First-principles data

amorphous SiO2 with 4.1 OH per nm², C atom (in C7H9O2Si; bonded to H and 2 C; one of 5 alike) of the adsorbed product of the step O-SiPh(OMe)2* + H2O → O-SiPh(OH)(OMe)* + MeOH (earlier: SiPh(OMe)3 binds at O-H and loses OMe as MeOH), coverage 0.69 per nm² by HSE06 ΔSCF on r²SCAN+rVV10 geometries (remark: its lab check passed, but had no case like this; one small patch, and a learned potential made the glass; the surface is metastable, as it has a lower form; the product may have lower forms) -> C 1s core-electron binding energy (CEBE) from the adsorbate-free substrate's vacuum level on a scale anchored to one measured line 289.83 eV